Calculated properties

## Sc3TlO (Pm-3m)
MACE-MPA-0 (machine-learned potential) results
vL (polycrystal): 5.130 km s⁻¹
vt (polycrystal): 2.950 km s⁻¹
Debye temperature from elastic constants: 372.3 K

## Nb3W5 (Im-3m)
PET-OMat-S (machine-learned potential) results
vL (polycrystal): 4.912 km s⁻¹
vt (polycrystal): 2.368 km s⁻¹
Debye temperature from elastic constants: 309.1 K

## cubic Sc3S4 (No. 220)
MACE-MPA-0 (machine-learned potential) results
vL (polycrystal): 5.778 km s⁻¹
vt (polycrystal): 2.653 km s⁻¹
Debye temperature from elastic constants: 340.5 K

## V2W3O12 (Pbcn)
DFT (PBEsol) results
vL (polycrystal): 4.694 km s⁻¹
vt (polycrystal): 2.606 km s⁻¹
Debye temperature from elastic constants: 338.5 K

## KBa2O6I (Fm-3m)
SevenNet-l3i5 (machine-learned potential) results
vL (polycrystal): 4.625 km s⁻¹
vt (polycrystal): 2.349 km s⁻¹
Debye temperature from elastic constants: 306.3 K

## YV4Cu3O12 (Im-3)
PET-OMat-S (machine-learned potential) results
vL (polycrystal): 7.657 km s⁻¹
vt (polycrystal): 4.024 km s⁻¹
Debye temperature from elastic constants: 618.4 K

## cubic TiMo4Cu (No. 216)
MACE-MPA-0 (machine-learned potential) results
vL (polycrystal): 5.228 km s⁻¹
vt (polycrystal): 2.639 km s⁻¹
Debye temperature from elastic constants: 349.4 K

## AgRa2ReO6 (Fm-3m)
PET-MAD-S 1.6 (machine-learned potential) results
vL (polycrystal): 3.680 km s⁻¹
vt (polycrystal): 1.841 km s⁻¹
Debye temperature from elastic constants: 244.8 K

## cubic CdCu4In (No. 216)
PET-OMat-S (machine-learned potential) results
vL (polycrystal): 4.112 km s⁻¹
vt (polycrystal): 2.038 km s⁻¹
Debye temperature from elastic constants: 276.4 K

## cubic Y3InN (No. 221), on the lattice of Y3TiN
SevenNet-l3i5 (machine-learned potential) results
vL (polycrystal): 4.783 km s⁻¹
vt (polycrystal): 2.653 km s⁻¹
Debye temperature from elastic constants: 311.0 K

## cubic V2GaS4 (No. 227)
MACE-MPA-0 (machine-learned potential) results
remark: not the ground state
vL (polycrystal): 5.720 km s⁻¹
vt (polycrystal): 2.966 km s⁻¹
Debye temperature from elastic constants: 375.5 K

## cubic NbCu7 (No. 225)
MACE-MPA-0 (machine-learned potential) results
vL (polycrystal): 4.778 km s⁻¹
vt (polycrystal): 2.265 km s⁻¹
Debye temperature from elastic constants: 321.9 K